{"formula": "Mn-doped Si3Ge (P-4m2, 2.08% of Si sites substituted, 7.5×10²⁰ cm⁻³)", "case": "chemically ordered alloy, supercell of neutral dopants, mm2 dopant site with 2 Si and 2 Ge nearest neighbors, lattice constants from undoped r2SCAN, SOC not included", "xc": "LAK on r2SCAN geometries", "remark": "not checked against measurements; another form is close in energy, and other methods may prefer it; its carriers are neither clearly free nor bound; the valence band edge is ill-defined", "calculated mean energy of the second-lowest majority-spin impurity band in the gap (above the valence band edge) [eV]": 0.51, "calculated bottom of the second-lowest majority-spin impurity band in the gap (above the valence band edge) [eV]": 0.31, "calculated top of the second-lowest majority-spin impurity band in the gap (above the valence band edge) [eV]": 0.83, "filling of the second-lowest majority-spin impurity band in the gap [%]": 5, "share on Mn of the second-lowest majority-spin impurity band in the gap [%]": 25, "share on Mn's neighbors of the second-lowest majority-spin impurity band in the gap [%]": 31}
{"formula": "HfS2 (P-3m1) with Nb on 4.17% of the Hf sites (6.2×10²⁰ cm⁻³)", "case": "bulk layered crystal, periodic array of neutral dopants, at the undoped r2SCAN+rVV10 lattice, site symmetry 2/m, no spin-orbit coupling", "xc": "LAK on r2SCAN+rVV10 geometries", "remark": "not checked against measurements; another form is close in energy, and other methods may prefer it", "calculated mean energy of the second-lowest majority-spin impurity band in the gap (above the valence band edge) [eV]": 1.39, "calculated bottom of the second-lowest majority-spin impurity band in the gap (above the valence band edge) [eV]": 1.31, "calculated top of the second-lowest majority-spin impurity band in the gap (above the valence band edge) [eV]": 1.43, "filling of the second-lowest majority-spin impurity band in the gap [%]": 0.0, "share on Nb of the second-lowest majority-spin impurity band in the gap [%]": 56, "share on Nb's neighbors of the second-lowest majority-spin impurity band in the gap [%]": 14}
{"formula": "MgZnO2 (Pmc21) with Sb on 12.5% of the Mg sites (2.6×10²¹ cm⁻³)", "case": "ordered alloy, periodic array of neutral dopants, at the undoped r2SCAN lattice, site symmetry m, no spin-orbit coupling", "xc": "TASK on r2SCAN geometries", "remark": "not checked against measurements; the host is distorted throughout the cell; another form is close in energy, and other methods may prefer it", "calculated mean energy of the second-lowest majority-spin impurity band in the gap (above the valence band edge) [eV]": 3.24, "calculated bottom of the second-lowest majority-spin impurity band in the gap (above the valence band edge) [eV]": 3.18, "calculated top of the second-lowest majority-spin impurity band in the gap (above the valence band edge) [eV]": 3.29, "filling of the second-lowest majority-spin impurity band in the gap [%]": 100, "share on Sb of the second-lowest majority-spin impurity band in the gap [%]": 53, "share on Sb's neighbors of the second-lowest majority-spin impurity band in the gap [%]": 29}
{"formula": "P63mc 4H-SiC with 2.78% V occupancy of the Si sublattice (1.3×10²¹ cm⁻³)", "case": "ordered array of neutral impurities on quasi-cubic (k) sites, 4 nearest-neighbor C, pure host's r2SCAN lattice, local symmetry C1h, spin-orbit coupling neglected", "xc": "LAK on r2SCAN geometries", "remark": "not checked against measurements; another form is close in energy, and other methods may prefer it", "calculated mean energy of the second-lowest majority-spin impurity band in the gap (above the valence band edge) [eV]": 2.07, "calculated bottom of the second-lowest majority-spin impurity band in the gap (above the valence band edge) [eV]": 1.98, "calculated top of the second-lowest majority-spin impurity band in the gap (above the valence band edge) [eV]": 2.13, "filling of the second-lowest majority-spin impurity band in the gap [%]": 0.0, "share on V of the second-lowest majority-spin impurity band in the gap [%]": 85, "share on V's neighbors of the second-lowest majority-spin impurity band in the gap [%]": 3}